## BaCa2ZnO4 (space group Cmmm)
HLE17 results
electron effective mass: 0.77 m₀

## InMgBi (space group F-43m, cubic), P = 3 GPa
r²SCAN results
average volume per atom: 28.9 Å³/atom

## CaIn3 (space group Pm-3m)
LDA results
elastic tensor component C44: 30.36 GPa
isotropic Poisson ratio (VRH): 0.265
polycrystalline longitudinal elastic wave velocity v_l: 3.569 km s⁻¹
shear sound speed (polycrystalline): 2.017 km s⁻¹
elastic Debye temperature θ_D: 231.8 K

## NiPdZn5 (space group P4/mmm, tetragonal)
MACE-MPA-0 (machine-learned potential) results
remark: doubtful: it relaxed to a cell whose proportions differ from the given one's by over 8%
average volume per atom: 14.8 Å³/atom

## NiIn2 (space group Fm-3m, cubic), -1% equibiaxial strain in (001)
WC results
lowest optical phonon frequency at Γ (imaginary shown as negative): 137.6 cm⁻¹

## Ru7Cu (space group Fm-3m, cubic)
OFR2 results
theoretical band gap E_g: 0.00 eV

## Cu4SnSiS6 (space group Cm, monoclinic)
GGA-PBEsol results
bulk modulus K: 84 GPa

## CsMgH2F (space group P4/mmm)
r²SCAN+D3(BJ)-ATM results
formation energy per atom: -1.35 eV atom⁻¹

## Ag2CuSbS4 (space group I-42m)
HSE results
average volume per atom: 22.8 Å³/atom

## BaCu2GeSe4 (space group I222, orthorhombic), -1.5% equibiaxial strain in (001)
GGA-PBEsol results
average volume per atom: 24.4 Å³/atom

## MgLiCuSnS4 (space group I-4, tetragonal)
HSE results
theoretical band gap E_g: 2.29 eV

## FeGeN2 (space group P6_3/mmc, hexagonal)
r²SCAN results
remark: without LO-TO splitting
highest phonon wavenumber at q = 0 (without LO–TO splitting): 738 cm⁻¹